formula & space group & system & functional & V/N [Å^3/atom] \\
\hline
Ni2LaSrN2 & P-4m2, tetragonal & - & HSE06 & 17 \\
InGaPSb & Pmm2 & +3% uniaxial strain along [100] & r2SCAN & 27 \\